When Ag2CdSnS2Se2 in Ama2 is calculated with DFT-PBEsol, the mean atomic volume is 25.7 Å3/atom.
When monoclinic ordered PbSnMg0.5Cd0.5Te3 in C2 is calculated with revTPSS, the DOS within ~0.4 eV of EF is 0.123 states/eV per atom.